Relaxed structures from a DFT study of these cases:
- an O vacancy with added H near the interface of Al2SiO5 on GaN(0001)
- an O vacancy near the interface of Al2SiO5 on GaN(0001)

They can include metastable forms and reference structures, such as a clean host or a free molecule. Learned potentials proposed many of the starting structures, and made any amorphous part.

A periodic cell (Al30Ga75H5N75O75Si15, charge +1), relaxed in r2SCAN:
275
Lattice="11.4785 0 0 -0.4415 11.47 0 0.5053 -0.5656 23.5528" pbc="T T T"
N 3.599 0.934 0.042
N 7.25 8.611 0.041
N 1.004 10.143 0.037
N 0.474 1.669 0.056
N 2.72 3.962 0.083
N 8.086 5.56 0.081
N 10.293 7.851 0.058
N 9.389 10.88 0.076
Ga 8.468 0.733 0.501
Ga 5.391 1.477 0.544
Ga 7.619 3.75 0.609
Ga 1.433 5.296 0.643
Ga 9.89 6.017 0.629
Ga 6.708 6.837 0.641
Ga 3.649 7.542 0.556
Ga 5.864 9.837 0.578
Ga 2.821 10.564 0.612
Ga 2.247 2.197 0.705
Ga 10.689 3.002 0.652
Ga 4.495 4.552 0.652
Ga 0.598 8.336 0.662
Ga 8.948 9.088 0.73
Ga -0.323 11.385 0.725
N 8.478 0.698 2.482
N 5.407 1.451 2.503
N 7.613 3.748 2.547
N 3.63 7.565 2.543
N 5.859 9.888 2.537
N 2.301 2.199 2.626
N 10.694 2.983 2.594
N 4.518 4.508 2.59
N 1.439 5.295 2.589
N 9.837 6.044 2.578
N 6.733 6.814 2.591
N 0.574 8.337 2.592
N 8.958 9.105 2.643
N 2.767 10.625 2.566
N -0.337 11.384 2.639
Ga 6.729 0.192 3.195
Ga 3.651 0.93 3.222
Ga 8.923 2.469 3.204
Ga 5.846 3.234 3.197
Ga 2.756 4 3.23
Ga 11.151 4.769 3.231
Ga 8.06 5.537 3.211
Ga 4.959 6.3 3.207
Ga 1.894 7.065 3.245
Ga 10.286 7.822 3.246
Ga 7.168 8.599 3.222
Ga 4.09 9.347 3.193
Ga 1.011 10.12 3.249
Ga 9.358 10.905 3.237
Ga 0.533 1.706 3.266
N 5.848 3.235 5.144
N 6.729 0.19 5.153
N 3.644 0.939 5.176
N 0.542 1.702 5.209
N 8.931 2.468 5.15
N 2.757 3.994 5.179
N 11.152 4.761 5.174
N 8.059 5.528 5.157
N 4.959 6.292 5.155
N 1.879 7.065 5.187
N 10.279 7.833 5.188
N 7.166 8.597 5.17
N 4.082 9.355 5.153
N 0.997 10.126 5.193
N 9.369 10.9 5.182
Ga 11.58 -0.086 5.842
Ga 8.491 0.7 5.827
Ga 5.405 1.467 5.815
Ga 2.316 2.213 5.829
Ga 10.688 2.982 5.819
Ga 7.61 3.742 5.802
Ga 4.529 4.509 5.808
Ga 1.44 5.276 5.814
Ga 9.826 6.04 5.801
Ga 6.723 6.801 5.793
Ga 3.654 7.57 5.81
Ga 0.567 8.345 5.838
Ga 8.935 9.105 5.807
Ga 5.84 9.871 5.806
Ga 2.765 10.623 5.83
N 7.613 3.74 7.744
N 9.839 6.041 7.739
N 6.716 6.793 7.735
N 11.571 -0.094 7.807
N 8.497 0.703 7.776
N 5.395 1.479 7.765
N 2.304 2.207 7.792
N 10.686 2.981 7.769
N 4.528 4.504 7.761
N 1.446 5.276 7.761
N 3.654 7.564 7.752
N 0.581 8.36 7.79
N 8.939 9.098 7.757
N 5.833 9.87 7.76
N 2.754 10.62 7.793
Ga 6.719 0.198 8.368
Ga 3.645 0.931 8.415
Ga 0.518 1.702 8.403
Ga 2.768 4.003 8.399
Ga 11.157 4.763 8.374
Ga 8.059 5.524 8.37
Ga 4.957 6.284 8.412
Ga 1.902 7.06 8.401
Ga 10.284 7.828 8.371
Ga 7.166 8.573 8.366
Ga 4.071 9.328 8.429
Ga 9.348 10.875 8.433
Ga 8.919 2.496 8.457
Ga 5.869 3.263 8.452
Ga 0.996 10.14 8.477
N 6.698 0.214 10.305
N 11.175 4.758 10.331
N 8.086 5.558 10.274
N 1.917 7.055 10.341
N 10.331 7.828 10.309
N 7.15 8.565 10.306
N 3.629 0.92 10.383
N 0.497 1.694 10.369
N 8.93 2.495 10.416
N 5.869 3.272 10.405
N 2.752 3.999 10.369
N 4.947 6.261 10.372
N 4.064 9.298 10.386
N 9.304 10.859 10.411
N 0.986 10.17 10.504
Ga 9.834 6.052 10.845
Ga 5.397 1.49 10.923
Ga 2.276 2.205 10.878
Ga 1.448 5.295 10.945
Ga 6.732 6.764 10.893
Ga 0.601 8.321 10.948
Ga 5.845 9.866 10.858
Ga 11.483 -0.066 11.028
Ga 8.43 0.727 10.971
Ga 10.68 3.007 10.979
Ga 4.525 4.496 11.027
Ga 8.92 9.018 10.994
Ga 3.663 7.519 11.125
Ga 2.821 10.603 11.109
Ga 7.649 3.833 11.358
H 9.023 8.684 12.482
O 5.95 10.171 12.629
O 9.871 5.804 12.736
O 6.782 6.437 12.725
O 5.29 1.603 12.831
O 2.17 2.095 12.754
O 1.016 8.164 12.778
O 11.059 0.359 12.903
O 8.23 0.86 12.888
O 11.073 3.176 12.901
O 4.179 4.133 12.911
O 1.241 5.444 12.86
O 3.625 7.082 12.927
O 3.287 10.475 12.897
Al 8.234 5.491 13.418
Al 0.554 1.783 13.517
Al 11.18 4.858 13.451
Al 3.768 2.234 13.593
Al 6.726 1.216 13.771
Al 2.156 6.697 13.758
Al 9.523 0.07 13.864
Si 6.442 9.911 14.086
O 8.096 9.985 14.065
Si 0.556 8.81 14.19
Si 4.254 4.744 14.427
Al 6.334 7.001 14.352
O 10.492 8.916 14.441
Si 2.833 10.815 14.38
O 1.317 10.201 14.465
O 8.113 7.028 14.642
O 3.366 0.913 14.696
O 8.658 4.49 14.826
O 5.894 8.602 14.808
O 5.574 5.512 14.945
Al 8.872 8.582 14.886
O 6.419 -0.217 14.958
O 6.984 2.427 14.951
O 4.037 3.242 15.12
O 2.956 5.533 15.079
O 1.13 7.529 15.098
O 0.692 1.699 15.203
O 11.168 5.227 15.24
O 9.621 0.678 15.441
O 3.57 10.299 15.832
Si 9.717 4.748 15.952
H 6.323 4.629 16.232
Al 11.551 6.732 16.439
O 8.694 9.214 16.447
Si 6.641 2.392 16.481
Al 5.58 -0.379 16.607
Al 1.04 0.786 16.564
Al 3.532 2.41 16.71
O 5.284 1.503 16.752
O 10.064 3.339 16.754
O 1.776 3.496 16.904
Al 2.756 5.065 16.909
O 9.663 6.096 16.912
O 0.749 10.549 16.875
Al 9.5 1.398 16.952
O 6.524 3.995 16.977
O 2.655 0.971 17.317
O 7.784 1.705 17.436
O 1.448 6.166 17.412
O 11.144 8.116 17.437
Al 2.644 10.633 17.407
Al 11.688 3.237 17.599
O 6.699 6.716 17.638
O 6.521 10.211 17.64
O 3.996 3.928 17.658
O 3.883 6.644 17.653
O 11.275 1.391 17.841
Si 8.132 9.736 17.81
Si 0.369 9.409 17.986
O 9.327 -0.249 18.22
Al 8.417 6.749 18.201
O 2.011 9.054 18.205
O 4.21 10.829 18.195
Al 2.397 7.317 18.439
Si 5.324 6.932 18.463
Al 5.488 4.141 18.557
O 8.33 8.463 18.812
O 11.27 4.116 19.028
Al 10.715 0.168 19.245
O 8.794 5.309 19.235
O 5.046 8.35 19.18
Al 5.464 10.103 19.186
O 11.195 10.2 19.197
O 6.128 2.761 19.254
Al 7.485 1.759 19.362
O 9.126 2.549 19.445
O 5.375 5.628 19.508
Si 9.756 4.097 19.618
O 7.12 0.079 19.941
O 2.083 6.95 20.044
O 10.672 0.925 20.89
O 5.356 10.03 21.056
O 10.156 3.822 21.24
O 1.731 -0.372 21.286
O 7.59 2.037 21.308
O 1.446 2.569 21.306
O 2.365 4.721 21.313
O 9.404 7.299 21.282
O 6.36 7.506 21.34
O 8.05 9.855 21.34
O 4.685 2.61 21.396
O 6.655 4.458 21.441
O 0.25 8.64 21.44
O 2.939 9.058 21.352
Al 9.412 2.168 21.508
Al 5.667 5.892 21.509
O 0.309 6.019 21.471
Si 2.431 6.354 21.497
O 4.062 6.704 21.493
Si 6.761 10.796 21.47
Al 0.487 4.23 21.611
Al 4.612 8.462 21.572
Al 7.944 8.136 21.694
Al 0.83 0.997 21.752
Si 6.25 2.949 21.763
Al 3.095 3.196 21.789
Si 1.526 9.598 21.814
Si 10.888 7.312 21.856
H 4.064 0.36 22.574
H 8.567 5.005 22.613
H 9.901 10.235 22.61
N 7.183 -0.325 23.242
N 9.458 1.947 23.407
N 2.33 6.523 23.372
N 6.331 2.712 23.52
N 11.701 4.17 23.524
N 5.488 5.72 23.528
N 4.64 8.751 23.508

A periodic cell (Al30Ga75H5N75O75Si15, charge +1), relaxed in r2SCAN:
275
Lattice="11.4785 0 0 -0.4415 11.47 0 0.5053 -0.5656 23.5528" pbc="T T T"
N 3.593 0.928 0.034
N 7.252 8.614 0.046
N 1.004 10.139 0.035
N 0.478 1.665 0.055
N 2.71 3.965 0.083
N 8.082 5.558 0.068
N 10.292 7.847 0.055
N 9.39 10.878 0.073
Ga 8.465 0.731 0.495
Ga 5.39 1.499 0.499
Ga 7.581 3.737 0.552
Ga 4.519 4.518 0.591
Ga 1.434 5.298 0.639
Ga 9.882 6.011 0.625
Ga 6.716 6.836 0.647
Ga 3.646 7.538 0.576
Ga 5.863 9.841 0.579
Ga 2.819 10.567 0.614
Ga 2.25 2.197 0.702
Ga 10.693 3.001 0.655
Ga 0.599 8.331 0.653
Ga 8.952 9.089 0.731
Ga -0.323 11.384 0.725
N 8.473 0.696 2.475
N 5.402 1.452 2.477
N 7.603 3.744 2.514
N 3.624 7.564 2.549
N 5.854 9.888 2.537
N 2.297 2.198 2.624
N 10.692 2.982 2.596
N 4.519 4.502 2.554
N 1.434 5.298 2.585
N 9.832 6.042 2.573
N 6.731 6.815 2.592
N 0.571 8.336 2.584
N 8.955 9.107 2.644
N 2.762 10.626 2.566
N -0.341 11.384 2.639
Ga 6.721 0.198 3.183
Ga 3.653 0.934 3.214
Ga 8.913 2.471 3.188
Ga 5.841 3.231 3.177
Ga 2.759 4.002 3.211
Ga 11.148 4.768 3.227
Ga 8.054 5.526 3.196
Ga 4.955 6.288 3.191
Ga 1.886 7.064 3.245
Ga 10.282 7.82 3.238
Ga 7.164 8.6 3.219
Ga 4.086 9.348 3.191
Ga 1.006 10.12 3.246
Ga 9.352 10.909 3.236
Ga 0.531 1.707 3.266
N 6.721 0.194 5.144
N 8.922 2.467 5.143
N 5.839 3.232 5.134
N 8.053 5.524 5.147
N 4.951 6.289 5.144
N 4.073 9.357 5.149
N 3.64 0.942 5.173
N 0.535 1.706 5.21
N 2.75 3.996 5.167
N 11.145 4.759 5.171
N 1.869 7.065 5.187
N 10.273 7.833 5.18
N 7.159 8.6 5.167
N 0.988 10.129 5.191
N 9.36 10.907 5.182
Ga 11.572 -0.081 5.84
Ga 8.476 0.703 5.831
Ga 5.401 1.466 5.817
Ga 2.31 2.217 5.823
Ga 10.677 2.982 5.819
Ga 7.6 3.739 5.792
Ga 4.521 4.505 5.796
Ga 1.432 5.273 5.809
Ga 9.82 6.041 5.79
Ga 6.716 6.799 5.777
Ga 3.646 7.572 5.798
Ga 0.558 8.348 5.834
Ga 8.932 9.109 5.794
Ga 5.83 9.879 5.796
Ga 2.756 10.628 5.827
N 7.6 3.736 7.737
N 9.833 6.045 7.729
N 6.709 6.796 7.723
N 3.641 7.569 7.742
N 8.94 9.107 7.741
N 5.816 9.878 7.749
N 11.562 -0.085 7.807
N 8.474 0.702 7.791
N 5.391 1.474 7.776
N 2.294 2.214 7.792
N 10.67 2.983 7.775
N 4.516 4.5 7.752
N 1.432 5.275 7.759
N 0.569 8.366 7.787
N 2.743 10.628 7.791
Ga 8.057 5.518 8.346
Ga 7.161 8.591 8.326
Ga 6.7 0.185 8.402
Ga 3.633 0.94 8.418
Ga 0.51 1.71 8.407
Ga 2.757 4.008 8.403
Ga 11.143 4.767 8.38
Ga 4.942 6.284 8.384
Ga 1.887 7.062 8.389
Ga 10.272 7.83 8.367
Ga 4.06 9.334 8.425
Ga 9.34 10.88 8.429
Ga 8.902 2.497 8.466
Ga 5.857 3.263 8.451
Ga 0.986 10.147 8.473
N 11.151 4.767 10.345
N 8.079 5.548 10.252
N 4.937 6.268 10.347
N 1.896 7.057 10.324
N 10.316 7.831 10.309
N 7.155 8.592 10.252
N 6.671 0.182 10.369
N 3.616 0.937 10.385
N 0.488 1.706 10.38
N 8.904 2.499 10.434
N 5.851 3.272 10.404
N 2.739 4.013 10.38
N 4.044 9.307 10.38
N 9.296 10.867 10.406
N 0.974 10.181 10.501
Ga 6.737 6.793 10.757
Ga 5.381 1.496 10.946
Ga 2.266 2.218 10.896
Ga 9.806 6.061 10.861
Ga 0.589 8.329 10.938
Ga 5.828 9.829 10.915
Ga 11.47 -0.057 11.031
Ga 8.419 0.725 10.977
Ga 10.66 3.011 10.985
Ga 4.515 4.507 11.024
Ga 1.428 5.306 10.952
Ga 8.908 9.028 10.981
Ga 3.641 7.526 11.096
Ga 2.808 10.619 11.101
Ga 7.613 3.852 11.379
H 9 8.703 12.475
O 6.832 6.567 12.62
O 5.885 9.628 12.71
O 2.171 2.13 12.779
O 9.779 5.829 12.761
O 1.033 8.182 12.758
O 11.031 0.371 12.904
O 8.183 0.78 12.889
O 5.302 1.618 12.857
O 11.044 3.188 12.909
O 4.23 4.162 12.932
O 1.193 5.457 12.867
O 3.609 7.049 12.876
O 3.324 10.6 12.885
H 5.977 6.743 13.042
Al 11.116 4.879 13.442
Al 0.538 1.797 13.522
Al 8.128 5.557 13.507
Al 3.786 2.292 13.613
Al 6.727 1.212 13.814
Al 2.176 6.663 13.76
Al 9.501 0.044 13.877
O 8.076 9.949 14.097
Si 0.594 8.824 14.172
Si 6.422 9.765 14.169
Si 4.35 4.791 14.45
O 10.527 8.939 14.425
O 1.35 10.222 14.431
Si 2.852 10.877 14.376
O 3.371 0.978 14.74
O 8.646 4.496 14.831
O 8.117 7.024 14.762
O 6.379 -0.271 14.888
O 5.647 5.641 14.852
Al 8.922 8.593 14.882
O 7.058 2.382 15
O 4.125 3.284 15.147
O 3.012 5.537 15.086
O 1.152 7.53 15.082
O 0.661 1.656 15.203
O 11.154 5.225 15.239
O 5.986 8.6 15.183
O 9.594 0.628 15.463
Al 6.524 6.99 15.562
O 3.577 10.318 15.807
Si 9.709 4.717 15.957
Al 0.113 6.7 16.417
Si 6.668 2.444 16.524
O 8.752 9.145 16.48
Al 5.613 -0.389 16.588
Al 1.051 0.759 16.564
Al 3.593 2.35 16.695
O 10.066 3.3 16.73
O 5.316 1.482 16.765
O 1.777 3.454 16.858
Al 2.778 4.983 16.905
O 9.666 6.061 16.925
O 0.756 10.512 16.85
Al 9.487 1.38 16.964
O 6.576 3.905 17.148
O 2.664 0.937 17.323
O 1.48 6.116 17.385
O 6.684 6.81 17.37
O 11.175 8.065 17.444
Al 2.668 10.611 17.391
O 7.767 1.619 17.48
Al 11.696 3.204 17.574
O 3.902 6.62 17.617
O 6.562 10.203 17.626
O 3.984 3.847 17.739
O 11.284 1.36 17.84
Si 8.154 9.708 17.817
Si 0.395 9.376 17.969
Al 8.504 6.723 18.209
O 2.04 9.021 18.173
O 4.237 10.793 18.171
O 9.353 -0.305 18.254
Si 5.335 6.916 18.398
Al 2.402 7.279 18.41
Al 5.551 4.056 18.557
O 8.293 8.401 18.81
O 11.273 4.122 18.98
O 5.133 8.333 19.1
Al 10.752 0.136 19.245
O 8.801 5.304 19.248
Al 5.494 10.094 19.17
O 11.233 10.167 19.185
Al 7.539 1.722 19.359
O 9.158 2.541 19.385
O 5.555 5.637 19.381
O 6.187 2.798 19.589
Si 9.772 4.077 19.596
O 7.091 0.058 19.925
O 2.088 6.928 20.018
O 10.69 0.899 20.884
O 5.353 10.001 21.042
O 10.17 3.799 21.216
O 1.752 -0.382 21.283
O 7.67 1.978 21.301
O 1.418 2.57 21.307
O 2.346 4.72 21.31
O 9.399 7.311 21.275
O 8.049 9.858 21.319
O 4.612 2.577 21.395
O 4.086 6.672 21.436
O 6.357 7.519 21.358
O 0.249 8.637 21.438
O 2.934 9.011 21.356
Al 9.448 2.142 21.526
Si 6.233 2.921 21.51
O 6.653 4.474 21.451
O 0.286 6.015 21.453
Si 2.448 6.35 21.478
Si 6.752 10.789 21.464
Al 0.48 4.233 21.618
Al 5.698 5.902 21.578
Al 4.616 8.449 21.601
Al 7.945 8.146 21.703
Al 0.842 0.985 21.753
Al 3.061 3.192 21.792
Si 1.53 9.586 21.815
Si 10.883 7.31 21.852
H 4.043 0.364 22.567
H 8.557 5.015 22.601
H 9.905 10.232 22.608
N 7.178 -0.34 23.234
N 9.474 1.941 23.415
N 6.325 2.696 23.401
N 2.341 6.526 23.353
N 11.699 4.173 23.525
N 5.489 5.729 23.541
N 4.637 8.743 23.517

A periodic cell (Al30Ga75H5N75O75Si15, charge +1), relaxed in r2SCAN:
275
Lattice="11.4785 0 0 -0.4415 11.47 0 0.5053 -0.5656 23.5528" pbc="T T T"
N 3.582 0.929 0.036
N 7.231 8.617 0.049
N 0.986 10.142 0.042
N 0.468 1.671 0.069
N 2.7 3.969 0.085
N 8.073 5.56 0.077
N 10.275 7.854 0.06
N 9.375 10.879 0.079
Ga 8.45 0.73 0.498
Ga 5.381 1.502 0.495
Ga 3.636 7.533 0.548
Ga 7.567 3.742 0.555
Ga 4.514 4.518 0.575
Ga 1.42 5.3 0.637
Ga 9.872 6.015 0.618
Ga 6.692 6.832 0.627
Ga 5.843 9.842 0.573
Ga 2.808 10.561 0.601
Ga 2.244 2.201 0.697
Ga 10.685 3.008 0.661
Ga 0.579 8.336 0.658
Ga 8.933 9.088 0.728
Ga -0.337 11.386 0.724
N 8.468 0.691 2.484
N 5.396 1.449 2.481
N 7.596 3.744 2.523
N 3.617 7.559 2.544
N 5.846 9.883 2.54
N 2.292 2.196 2.624
N 10.688 2.983 2.606
N 4.512 4.499 2.553
N 1.427 5.295 2.592
N 9.826 6.041 2.578
N 6.723 6.811 2.587
N 0.561 8.332 2.595
N 8.947 9.101 2.647
N 2.755 10.618 2.565
N -0.347 11.381 2.643
Ga 6.714 0.191 3.175
Ga 3.646 0.927 3.199
Ga 8.907 2.47 3.18
Ga 5.833 3.23 3.169
Ga 2.754 4.001 3.202
Ga 11.141 4.77 3.226
Ga 8.046 5.527 3.189
Ga 4.948 6.286 3.178
Ga 1.884 7.063 3.241
Ga 10.275 7.816 3.24
Ga 7.156 8.593 3.212
Ga 4.079 9.339 3.182
Ga 1 10.115 3.241
Ga 9.347 10.901 3.23
Ga 0.527 1.703 3.258
N 6.723 0.183 5.142
N 8.923 2.463 5.141
N 5.837 3.23 5.135
N 4.952 6.284 5.144
N 3.635 0.929 5.163
N 0.535 1.696 5.208
N 2.748 3.991 5.169
N 11.143 4.76 5.179
N 8.052 5.52 5.152
N 1.873 7.061 5.194
N 10.274 7.825 5.192
N 7.161 8.587 5.171
N 4.074 9.345 5.154
N 0.988 10.117 5.194
N 9.364 10.892 5.181
Ga 11.574 -0.093 5.834
Ga 8.485 0.693 5.804
Ga 5.395 1.456 5.786
Ga 2.311 2.207 5.808
Ga 10.681 2.977 5.8
Ga 7.6 3.735 5.781
Ga 4.518 4.506 5.786
Ga 1.432 5.271 5.804
Ga 9.815 6.036 5.796
Ga 6.714 6.79 5.776
Ga 3.651 7.56 5.801
Ga 0.56 8.338 5.839
Ga 8.932 9.098 5.798
Ga 5.835 9.866 5.787
Ga 2.756 10.616 5.816
N 5.385 1.461 7.743
N 7.604 3.727 7.74
N 6.712 6.778 7.736
N 5.835 9.862 7.749
N 11.571 -0.104 7.807
N 8.498 0.691 7.762
N 2.302 2.199 7.782
N 10.684 2.977 7.759
N 4.513 4.504 7.755
N 1.435 5.274 7.763
N 9.824 6.038 7.751
N 3.658 7.549 7.763
N 0.58 8.349 7.807
N 8.944 9.09 7.756
N 2.749 10.608 7.788
Ga 6.72 0.193 8.345
Ga 7.17 8.564 8.343
Ga 3.638 0.918 8.4
Ga 0.517 1.695 8.387
Ga 8.925 2.475 8.417
Ga 5.84 3.241 8.394
Ga 2.753 3.994 8.384
Ga 11.146 4.758 8.368
Ga 8.05 5.512 8.353
Ga 4.962 6.271 8.417
Ga 1.903 7.051 8.4
Ga 10.281 7.822 8.385
Ga 4.074 9.326 8.406
Ga 9.349 10.866 8.43
Ga 0.995 10.134 8.481
N 6.705 0.212 10.282
N 11.16 4.759 10.331
N 8.066 5.51 10.29
N 10.33 7.814 10.336
N 7.165 8.544 10.275
N 3.629 0.907 10.372
N 0.492 1.692 10.352
N 8.931 2.485 10.392
N 5.831 3.249 10.353
N 2.735 3.989 10.359
N 4.965 6.24 10.425
N 1.936 7.043 10.364
N 4.078 9.295 10.373
N 9.306 10.858 10.411
N 0.991 10.165 10.522
Ga 5.869 9.86 10.828
Ga 5.394 1.457 10.922
Ga 2.272 2.186 10.87
Ga 1.431 5.279 10.948
Ga 9.818 6.04 10.872
Ga 6.766 6.772 10.916
Ga 11.482 -0.06 11.041
Ga 8.428 0.708 10.986
Ga 10.69 3.002 10.98
Ga 4.492 4.458 11.028
Ga 0.608 8.316 10.969
Ga 8.916 9.026 11.017
Ga 7.598 3.766 11.065
Ga 3.677 7.532 11.07
Ga 2.834 10.597 11.123
H 8.945 8.694 12.502
H 7.548 3.835 12.617
O 6.09 10.143 12.58
O 2.186 2.074 12.737
O 9.774 5.773 12.735
O 5.328 1.636 12.809
O 6.851 6.621 12.797
O 1.151 8.178 12.784
O 11.054 0.44 12.876
O 8.236 0.926 12.88
O 11.086 3.212 12.886
O 4.105 4.103 12.916
O 1.215 5.494 12.856
O 3.431 10.437 12.874
O 3.779 7.159 13.034
Al 0.575 1.819 13.515
Al 11.134 4.89 13.465
Al 3.784 2.232 13.587
Al 6.737 1.242 13.807
Al 8.296 6.036 13.773
Al 2.142 6.711 13.801
Al 9.543 0.174 13.885
Al 5.47 7.106 13.859
Si 6.502 9.902 14.071
O 8.138 10.092 14.113
Si 0.628 8.89 14.167
O 10.6 9.288 14.272
O 1.476 10.212 14.438
Si 2.979 10.803 14.364
Si 4.186 4.696 14.461
O 3.479 0.892 14.654
O 5.895 8.567 14.688
O 5.424 5.626 14.768
O 8.619 7.309 14.834
O 6.425 -0.227 14.93
O 8.575 4.654 14.854
O 6.98 2.454 14.974
Al 9.098 8.891 15.019
O 2.874 5.511 15.079
O 1.06 7.556 15.081
O 0.773 1.726 15.182
O 4.003 3.222 15.153
O 11.123 5.241 15.241
O 9.647 0.843 15.434
O 3.654 10.289 15.834
Si 9.663 4.787 15.983
Si 6.636 2.498 16.514
Al 11.509 6.721 16.465
O 8.966 9.655 16.522
Al 5.633 -0.336 16.629
Al 1.058 0.825 16.566
O 10.041 3.364 16.748
O 5.294 1.526 16.781
Al 3.583 2.412 16.782
O 0.769 10.573 16.813
Al 9.476 1.491 16.984
O 1.765 3.518 16.95
Al 2.76 5.06 16.996
O 9.709 6.064 17.021
O 6.556 3.939 17.166
O 2.679 0.971 17.305
O 7.735 1.65 17.442
O 1.436 6.192 17.417
O 11.13 8.163 17.371
Al 2.671 10.636 17.377
Al 11.67 3.276 17.622
O 6.549 10.202 17.644
O 3.864 6.61 17.678
O 6.702 6.758 17.715
O 11.293 1.425 17.836
O 3.991 3.888 17.765
Si 0.361 9.449 17.927
Si 8.188 9.843 17.867
Al 8.404 6.742 18.235
O 2.001 9.071 18.172
O 4.223 10.834 18.192
O 9.258 -0.125 18.407
Al 2.388 7.34 18.448
Si 5.314 6.906 18.493
Al 5.563 4.099 18.592
O 8.39 8.49 18.741
O 11.262 4.152 19.054
O 11.202 10.252 19.139
O 4.986 8.334 19.199
Al 5.451 10.084 19.19
Al 10.745 0.232 19.262
Al 7.556 1.707 19.337
O 8.776 5.331 19.306
O 9.156 2.567 19.35
O 5.362 5.601 19.541
O 6.222 2.819 19.604
Si 9.737 4.106 19.628
O 7.022 0.076 19.936
O 2.057 6.965 20.051
O 10.692 0.941 20.918
O 5.33 10.015 21.072
O 10.135 3.799 21.248
O 1.729 -0.37 21.292
O 7.685 1.965 21.305
O 1.421 2.58 21.31
O 2.322 4.739 21.317
O 9.375 7.336 21.285
O 6.344 7.51 21.34
O 8.018 9.871 21.319
O 4.617 2.632 21.387
O 0.222 8.655 21.44
O 2.917 9.038 21.369
Si 6.253 2.936 21.485
O 6.701 4.482 21.481
Al 5.671 5.881 21.493
O 0.252 6.023 21.463
Si 2.426 6.366 21.497
O 4.053 6.693 21.498
Si 6.726 10.809 21.466
Al 9.443 2.148 21.564
Al 0.459 4.242 21.599
Al 4.599 8.448 21.564
Al 7.916 8.157 21.704
Al 0.841 1.004 21.768
Al 3.057 3.217 21.788
Si 1.508 9.596 21.817
Si 10.859 7.324 21.852
H 4.035 0.361 22.568
H 8.537 5.008 22.609
H 9.891 10.234 22.613
N 7.167 -0.337 23.246
N 9.463 1.942 23.446
N 6.321 2.692 23.4
N 2.312 6.529 23.373
N 11.688 4.175 23.525
N 5.475 5.721 23.525
N 4.623 8.743 23.512
